Calculated properties

| formula | symmetry | system | theory | remark | result |
|---|---|---|---|---|---|
| hexagonal BN | P63/mmc | In hopping between interstitial positions, q = +1 | r2SCAN | - | ΔEm for migration in the (0 0 1) plane 0.14 eV |
| tetragonal O3SrTi | - | Ca hopping between interstitial positions, q = +2 | RPA+ on r²SCAN's orbitals | this method missed its lab check | barrier to long-range migration in 3D 1.51 eV |